DFT results

Calculations on monoclinic SrBiCuS3 in P2_1/m with r2SCAN yield a 6s-projected electron count per Bi site in the occupied bands of 2.0, a band center ε_6s − E_VBM of occupied Bi states of -10.79 eV, a 6p-projected electron count per Bi site in the occupied bands of 2.1, a 3d-projected electron count per Cu site in the occupied bands of 9.8, a band center ε_3d − E_VBM of occupied Cu states of -1.94 eV and a 3p-projected electron count per S site in the occupied bands of 5.0.
With r²SCAN+rVV10, we obtain for tetragonal Ba4H4ICl3 in P4mm a cell volume per atom of 24.6 Å3/atom.
Calculations on monoclinic Tl2ReI4Cl2 in C2/m with HSE06 yield a calculated lowest direct bandgap of 2.07 eV.
Calculations on CaCu4Si2 in Cmmm with r2SCAN yield a modulus of rigidity of 55.9 GPa, a Young's modulus of 143 GPa, a ν of 0.28, a density of 5.63 g/cm³, a bulk modulus under hydrostatic loading of 109 GPa and a universal elastic anisotropy (AU) of 0.87.
With r2SCAN, we obtain for CeCrN2H in P4/mmm an electron DOS effective mass of 1.8 mₑ, a NC (300 K) of 6.3e+19 cm^-3, an energy distance to the next-lowest conduction band with the same spin orientation of 0.08 eV, a hole mass of 6.1 mₑ, a valence band DOS mass of 14 mₑ and a Nv at 300 K of 1.4e+21 cm^-3.
With r2SCAN, we obtain for HfTiZn6 in P4/mmm a Vzz at the Hf nucleus of 3.20 ×10²¹ V/m², a Hf-site field-gradient asymmetry parameter of 0.00, a magnitude of the Hf quadrupole coupling constant of 260 MHz, a highest Hf NQR frequency of 55.8 MHz, a Vzz at the Ti nucleus of -0.77 ×10²¹ V/m² and a Ti-site field-gradient asymmetry parameter of 0.00.
Calculations on monoclinic Ba6Bi2P in P2_1/c with r²SCAN+rVV10 yield a calculated band gap Eg of 0.00 eV.
Calculations on PdAg2Au3 in P21/m with r2SCAN yield a cell volume per atom of 16.9 Å3/atom.
With r²SCAN+rVV10, we obtain for rhombohedral BaGa2I6 in R3 an energy above the convex hull of 5 meV per atom, a cohesive energy of the solid of 2.92 eV atom⁻¹, a density of 4.41 g/cm³ and a DFT+SOC formation energy of -1.012 eV atom⁻¹.
With r2SCAN, we obtain for rhombohedral LaScPd2 in R-3m a cell volume per atom of 22.6 Å3/atom.
Calculations on tetragonal La2MgNi3Ga4 in P-4m2 with r2SCAN yield a cell volume per atom of 18.6 Å3/atom.
Calculations on HfCuSi in P4/nmm with r2SCAN yield a modulus of rigidity of 102 GPa, a Young's modulus of 254 GPa, a ν of 0.24, a density of 9.89 g/cm³, a bulk modulus under hydrostatic loading of 163 GPa and a universal elastic anisotropy (AU) of 0.16.